With transition-state theory on r2SCAN+rVV10 (no better than guessing on published processes), we obtain for the initial uptake of trichloro(cyclopentadienyl)hafnium with no inhibitor on bare Pt(111) versus amorphous SiO2 with 4.1 OH per nm² (precursor at 10 Pa) (remark: this method missed its lab check on sticking probabilities; first steps on ideal surfaces, not a film's selectivity; one patch of a glass that a learned potential made; the slab has a lower form; this approach missed its lab check on selectivity; uptake on Pt(111) may be too high; uptake on SiO2 may be too low) a log10(R_Pt(111)/R_SiO$_{2}$) for uptake at 150 °C of 1.2, a log10(R_Pt(111)/R_SiO$_{2}$) for uptake at 250 °C of 2.2 and a log10(R_Pt(111)/R_SiO$_{2}$) for uptake at 350 °C of 2.8.